Calculated properties

- reaction RhCp(CO)2* + O* → Rh(cyclo[CCHCHCHCH])(CO)2* + OH* on Rh(211) precovered with 7.9 O per nm², slab cell with a surface area of 1.78 nm²: r2SCAN+rVV10//rev-vdW-DF2 (remark: the same calculation in rev-vdW-DF2 missed its lab check on clean surfaces' barriers; the layer rearranges into a higher form than its reference, and a lower one may exist; an adsorbate's ring lies on the surface, and has nearly left its metal; the barrier may be too high, as the path starts above the reactants' lowest state; the slab's lower magnetic state isn't used) transition-state energy relative to the separately adsorbed reactants 1.75 eV
- surface step Hf(NH)Cl$_2$* + H* → Hf(NH)Cl* + HCl* on the Hf/N-terminated (100) face of HfN: r2SCAN+rVV10//rev-vdW-DF2 (remark: the same calculation in rev-vdW-DF2 missed its lab check; the path's real top is probably higher; a lower minimum lies just before the saddle; only an estimate, as no saddle converged; a reactant or product has no intact minimum) transition-state energy relative to the separately adsorbed reactants 3.29 eV
- reaction Ir(acac)(CO)2* + O* → Ir(acac)(CO)* + CO2* on Ir(211) precovered with 7.7 O per nm², 1.82 nm² cell, acac: acetylacetonate: rev-vdW-DF2 (remark: this method missed its lab check on clean surfaces' barriers; an adsorbed state may be short-lived; it may split as it lands; the path may rise further; only an estimate, as no saddle converged) transition-state energy relative to the separately adsorbed reactants 0.89 eV
- the reaction Si3H8* + I* → SiH3SiH2SiH2* + HI* on Mo/Si-terminated tetragonal MoSi2(110): RPBE//rev-vdW-DF2 (remark: an adsorbate has partly split) transition-state energy relative to the separately adsorbed reactants 1.20 eV